DFT results

Calculations on Pd3PtSi2 (I-42d) with MACE-MPA-0 (machine-learned potential) (remark: doubtful) yield a formation energy referenced to the I4/mmm phases of Pt2Si and Pd2Si of -10.90 meV atom⁻¹.